monoclinic Cd7ZnS8 in Cm, no. 8 by HSE06 (remark: doubtful: it includes the strain energy of another functional's geometry) => mixing enthalpy with respect to P63mc ZnS and P63mc CdS 9.864 meV/atom